Computed values

We ran WC on Ca2MgMoO6 (C2/m, no. 12) (remark: doubtful) and found that its m_h* (harmonic average over directions) is 2.175 m0. When sodium hydrogen selenide (NaHSe) (Cc, no. 9) is calculated with DFT-PBEsol (remark: doubtful), the m_h* (harmonic average over directions) is 1.302 m0. When W2MoSe6 (P-6m2, no. 187) (+0.75% biaxial strain in the (0001) plane) is calculated with GFN1-xTB (tight binding) (remark: doubtful: it relaxed to a cell whose proportions differ from the given one's by over 8%), the m_h* (harmonic average over directions) is 0.732 m0, the strain energy per atom is 1.233 meV per atom and the mean in-plane stress (negative in compression) is 1.323 GPa. We ran DFT (r2SCAN) on ZnAl4P4S (R3m, no. 160) and found that its m_h* (harmonic average over directions) is 0.468 m0. We ran DFT (LDA) on KCa2BiO5 (Immm, no. 71) (remark: doubtful) and found that its m_h* (harmonic average over directions) is 2.026 m0. We ran HSE06+D3(BJ) on C8H18N4O6 (P21/c) (at 1 GPa) (remark: doubtful) and found that its m_h* (harmonic average over directions) is 6.558 m0. We ran rVV10 on chromium selenide bromide (CrSeBr) (C2/m, no. 12) and found that its m_h* (harmonic average over directions) is 1.660 m0, its G_H is 17.26 GPa, its VRH Young's modulus is 43.86 GPa, its maximum atom-resolved spin moment is 2.972 Bohr magnetons and its VRH Poisson's ratio is 0.271. When Cu2AlGaSe4 (I-4) is calculated with DFT (LDA), the m_h* (harmonic average over directions) is 0.240 m0. When Li7TaO6 (R3, no. 146) is calculated with LMBJ (remark: doubtful), the m_h* (harmonic average over directions) is 1.899 m0. We ran r2SCAN+D3(BJ) on C18H24N2O4 (P-1, no. 2) (at 2 GPa) (remark: doubtful) and found that its m_h* (harmonic average over directions) is 1.353 m0. When In6GaP7 (R3) is calculated with DFT (r2SCAN), the m_h* (harmonic average over directions) is 0.178 m0. When KLaHfTiO6 (F-43m, no. 216) is calculated with TASK (remark: doubtful), the m_h* (harmonic average over directions) is 1.352 m0. We ran DFT-PBEsol on wurtzite cadmium telluride (+2.4% shear strain between [11-20] and [1-100]) and found that its m_h* (harmonic average over directions) is 0.167 m0, its strain energy per atom is 0.830 meV per atom and its τ_shear is 0.326 GPa. As measured, unstrained CdTe (F-43m) has a hole mass of 0.72 m_e. We ran DFT (LDA) on PdO2F2 (P-1, no. 2) (+1.6% biaxial strain in the (100) plane) and found that its m_h* (harmonic average over directions) is 2.993 m0. When C3H20N4O10 (Fmm2, no. 42) (at 3 GPa) is calculated with HSE06+D3(BJ) (remark: doubtful), the m_h* (harmonic average over directions) is 5.201 m0. When tin disulfide (SnS2) (Fd-3m, no. 227) (+1.2% shear strain between [001] and [110]) is calculated with DFT-PBEsol (remark: doubtful), the m_h* (harmonic average over directions) is 0.787 m0.